First-principles data

The reaction [C4H9S]* + MoO2(acac)2 → acac* + [C4H9S]MoO2(acac) (MoO2(acac)2 = bis(acetylacetonato)dioxomolybdenum) at a full inhibitor layer of butanethiol (bound by BuSH → C4H9S* + ½ H2; 5.6 per nm²), less one molecule per cell, on bare TiN(100) (1.78 nm² cell) was studied in rev-vdW-DF2//r2SCAN+rVV10 (remark: not checked against measurements; other bonds change too; the reference layer relaxed to a lower form), where its ΔE, separated reactants → separated products equals 0.88 eV.